{"compound": "MgZnGeS4", "space_group": "I-4", "method": "vdW-DF-cx", "formation energy [eV/atom]": -0.88}
{"compound": "Zr2Ru3Sn", "space_group": "P-3m1", "method": "GGA-PBEsol", "formation energy [eV/atom]": -0.62}
{"compound": "rhombohedral BaAg₄As₂", "space_group": "R3̄m", "method": "r²SCAN", "formation energy [eV/atom]": -0.40}
{"compound": "Rb2H2Te", "space_group": "C2/c", "system": "+1.6% biaxial strain in the (100) plane", "method": "r²SCAN", "lowest optical phonon at the zone centre (negative if imaginary) [cm⁻¹]": -70.99, "mean electronic relative permittivity": 3.260, "long-wavelength refractive index (mean over directions)": 1.806}
{"compound": "orthorhombic Hf₃Se", "space_group": "Cmcm", "method": "SevenNet-0 (machine-learned potential)", "remark": "doubtful: it relaxed to a cell whose proportions differ from the given one's by over 8%", "shear modulus (Hill average) [GPa]": 35.29, "Young's modulus (Hill average) [GPa]": 96.09, "Poisson's ratio (Hill average)": 0.361, "longitudinal speed of sound in a polycrystal [km/s]": 3.653, "transverse speed of sound in a polycrystal [km/s]": 1.701, "elastic Debye temperature [K]": 207.0}
{"compound": "hexagonal Mg₃Pt₂ZnGa₃", "space_group": "P6̄2m", "method": "GGA-PBEsol", "bulk modulus [GPa]": 94}
{"compound": "cubic YZrIn₂", "space_group": "Fm3̄m", "method": "HSE", "remark": "doubtful: the cell is unstable against strain in DFT", "elastic constant C11 [GPa]": 47.96, "elastic constant C12 [GPa]": 91.26, "elastic constant C44 [GPa]": 29.92}
{"compound": "tetragonal SrCr₂C₂", "space_group": "I4/mmm", "method": "GGA-PBEsol", "remark": "without LO-TO splitting", "highest zone-center phonon frequency [cm-1]": 623}
{"compound": "monoclinic Lu₂BiTe", "space_group": "C2/m", "method": "optPBE-vdW", "volume [Å³/atom]": 29.3}
{"compound": "trigonal MgPbSnS₃", "space_group": "P3m1", "method": "EV93", "calculated band gap [eV]": 0.51}
{"compound": "tetragonal Rh₂ZnAl", "space_group": "P4/mmm", "method": "MACE-MPA-0 (machine-learned potential)", "elastic constant C44 [GPa]": 106.0, "Poisson's ratio (Hill average)": 0.272, "longitudinal speed of sound in a polycrystal [km/s]": 5.719, "transverse speed of sound in a polycrystal [km/s]": 3.200, "elastic Debye temperature [K]": 443.6}
{"compound": "tetragonal Sc₂RhPd", "space_group": "P4/mmm", "method": "MACE-MPA-0 (machine-learned potential)", "remark": "without LO-TO splitting", "highest zone-center phonon frequency [cm-1]": 243}
{"compound": "tetragonal Rb₂HfFBr₅", "space_group": "I4mm", "method": "r²SCAN", "remark": "doubtful", "hole mass (harmonic mean over directions) [m_e]": 1.036}
{"compound": "trigonal Sn₃STe₅", "space_group": "P3m1", "method": "LDA", "density of states within about 0.2 eV of the Fermi level [states/eV per atom]": 0.531}
{"compound": "Pb2Zn3S2Se3", "space_group": "R3m", "system": "on the lattice of Hg2Zn3S2Se3", "method": "HSE", "calculated band gap [eV]": 1.21}
{"compound": "cubic CaF₂", "system": "uniaxially strained by -0.75% along [111]", "method": "GGA-PBEsol", "energy relative to the unstrained cell [meV/atom]": 0.302, "uniaxial stress, positive in tension [GPa]": -0.676}
{"compound": "MgAs4", "space_group": "P21/c", "lab value": "MgAs4 (P41212): formation enthalpy = -126 kJ/mol, or -0.261 eV/atom (298 K)", "method": "HSE", "formation energy [eV/atom]": -0.30}
{"compound": "trigonal TiSn₃SSe₇", "space_group": "P3m1", "method": "HSEsol", "calculated band gap [eV]": 0.67}
{"compound": "cubic Mg₆GeO₈", "space_group": "Fm3̄m", "system": "under 3 GPa", "method": "evGW0@r²SCAN", "calculated band gap [eV]": 7.61}
{"compound": "orthorhombic LuScGe₂", "space_group": "Amm2", "method": "MACE-MPA-0 (machine-learned potential)", "lowest optical phonon at the zone centre (negative if imaginary) [cm⁻¹]": 93.83}
{"compound": "trigonal MgZn₂S₂Se", "space_group": "P3m1", "system": "-1% isotropic strain within the (0001) plane", "method": "GGA-PBEsol", "strain normal to the (0001) plane [%]": 0.710}
{"compound": "rhombohedral Sc₂AgC", "space_group": "R3̄m", "method": "GGA-PBEsol", "resistivity times mean free path, ρλ (mean over directions) [10⁻¹⁶ Ω m²]": 11.45, "resistivity times mean free path, ρλ (in the basal plane) [10⁻¹⁶ Ω m²]": 10.15, "resistivity times mean free path, ρλ (along c) [10⁻¹⁶ Ω m²]": 15.38, "Poisson's ratio (Hill average)": 0.310, "longitudinal speed of sound in a polycrystal [km/s]": 5.316, "transverse speed of sound in a polycrystal [km/s]": 2.788}
{"compound": "tetragonal MgBeGe₂P₄", "space_group": "I4̄", "method": "SCAN0", "calculated band gap [eV]": 2.75}
{"compound": "cubic Rb₂Te", "method": "WC", "volume [Å³/atom]": 50.2}
{"compound": "tetragonal ordered Al₀.₅Ga₀.₅N", "space_group": "P4̄m2", "system": "superlattice period 3 + 3", "method": "GGA-PBEsol", "mean lattice thermal conductivity at 300 K [W/(m K)]": 93.50, "lattice thermal conductivity across the c axis at 300 K [W/(m K)]": 115.4, "lattice thermal conductivity along the c axis at 300 K [W/(m K)]": 49.73, "mean lattice thermal conductivity at 300 K with a single isotope of each element [W/(m K)]": 101.5}
{"compound": "tetragonal Ti₂RhSi₂", "space_group": "P4/mbm", "method": "GGA-PBEsol", "lowest optical phonon at the zone centre (negative if imaginary) [cm⁻¹]": 111.7}
{"compound": "trigonal Sr₂CaSe₃", "space_group": "P3̄m1", "method": "GGA-PBEsol", "long-wavelength refractive index (mean over directions)": 2.359, "birefringence (extraordinary less ordinary index)": 0.003}
{"compound": "ilmenite-type ZnGeO₃", "space_group": "R3̄", "system": "-1.2% isotropic strain within the (0001) plane", "method": "DSH", "calculated smallest direct gap [eV]": 6.141}
{"compound": "CaLaPd2As2", "space_group": "P-3m1", "method": "HSE12s+SOC", "calculated band gap [eV]": 0.00}
{"compound": "orthorhombic CsH₂I", "space_group": "Pmmn", "method": "HSE06+D3", "calculated band gap [eV]": 5.52}
{"compound": "tetragonal IrRu₂", "space_group": "I4/mmm", "system": "with the lattice vectors of IrPt₂", "method": "GGA-PBEsol", "phonon-limited resistivity at 300 K [μΩ cm]": 14.5}
{"compound": "monoclinic RbTaOBr₄", "space_group": "C2", "method": "rVV10", "remark": "doubtful", "hole mass (harmonic mean over directions) [m_e]": 1.447}